Simulation summary

r2SCAN predicts that cubic Ca6SnSiO2 (space group #225) has a cell volume per atom of 21.7 Å³ per atom.
HSE06 predicts that tetragonal ordered MgSe0.8Te0.2 (space group #119) has a cell volume per atom of 27.7 Å³ per atom.